DFT results

IrN2 [P21/c], +1.5% uniaxial strain along [100] | PET-OMat-S (machine-learned potential) | volume per atom 9.4 Å^3/atom
Ag6N2O6SeS [R3] | DFT (LDA) | volume per atom 13.7 Å^3/atom
Ta4W [R-3m] | DFT (PBEsol) | volume per atom 17.2 Å^3/atom
Al1 In2 P2 Sb2 Ti1 [P1] | DFT (PBEsol) | volume per atom 27.2 Å^3/atom
Ag1 Cs1 K1 Sb1 [Ama2] | DFT (LDA) | volume per atom 34.2 Å^3/atom
Ca6 Ga1 In1 O2 [Fm-3m], under an applied pressure of 1 GPa | r2SCAN+SOC | volume per atom 21.9 Å^3/atom
HgPbSe2 [P-4m2] | PET-OMAD-S (machine-learned potential) | volume per atom 33.5 Å^3/atom
Ga2 Hf6 Ni1 [P-62m] | BEEF-vdW | volume per atom 19.4 Å^3/atom